Computed values

We ran r²SCAN on MnP-type PdSi (space group Pnma) ([010] axis strained by +2.25%, remaining dimensions unchanged) and found that its density of electronic states g(E) within roughly 0.2 eV on either side of the Fermi level is 0.228 states/eV per atom, its ΔE vs. the undeformed cell is 4.688 meV per atom and its uniaxial normal stress (compression negative) is 4.431 GPa.

When BiAgS (space group P1) is calculated with vdW-DF-cx, the theoretical VBM–CBM gap is 0.00 eV.

We ran LDA on CsKPdSi2 (space group P-6m2) and found that its lowest q = 0 optical phonon frequency ν_opt (minus sign if imaginary) is 26.17 cm-1.

When Rb2TeCl4Br2 (space group I4/mmm) (on the lattice of Cs2TeCl4Br2) is calculated with DD-RSH-CAM, the theoretical VBM–CBM gap is 4.37 eV.

We ran MS0 on Ni₄Mn₂SiGe (space group P4/mmm) and found that its density of electronic states g(E) within roughly 0.2 eV on either side of the Fermi level is 0.426 states/eV per atom, its DOS spin polarization near E_F is -16.97 % and its largest local spin magnetic moment μ_spin is 3.722 μB.

When Co2Cu2Ni (space group P-1) (P-1 order with 50% unlike pairs) is calculated with GGA-PBEsol, the density of electronic states g(E) within roughly 0.4 eV on either side of the Fermi level is 1.085 states/eV per atom, the DOS spin polarization near E_F is -61.54 %, the largest local spin magnetic moment μ_spin is 1.613 μB and the total energy with respect to the C2/m-ordered phase is 2.378 meV per atom.

We ran GGA-PBEsol on RbCuMnTe2 (space group I-4m2) (+2.4% uniaxial strain along [001], other dimensions held) and found that its magnetization M is 1.00 μB/atom.

As measured, unstrained IrCr3 (Pm-3n) has a band gap of 0 eV (a metal, no gap). When A15 IrCr₃ (under biaxial strain of +1.5% in the (001) plane) is calculated with r2SCAN+rVV10, the theoretical VBM–CBM gap is 0.00 eV.

When Pb2MgSeTe2 (space group I4/mmm) is calculated with HSE, the average electron effective mass is 0.20 m0.

We ran r²SCAN on ScSH (space group P6̄m2) and found that its second-order elastic constant C33 is 251.4 GPa, its second-order elastic constant C44 is 81.80 GPa, its polycrystalline Poisson's ratio ν (Hill average) is 0.190, its longitudinal sound velocity v_l (polycrystalline) is 8.138 km/s, its S-wave velocity of the polycrystalline material is 5.035 km/s and its Debye temperature from elastic constants is 712.1 K.

When ZnV₅C₂ (space group Immm) is calculated with r2SCAN+rVV10, the density of electronic states g(E) within roughly 0.2 eV on either side of the Fermi level is 0.466 states/eV per atom.

We ran r²SCAN on Cu6GaSb (space group Pmm2) (at 10 GPa) and found that its density of electronic states g(E) within roughly 0.2 eV on either side of the Fermi level is 0.246 states/eV per atom.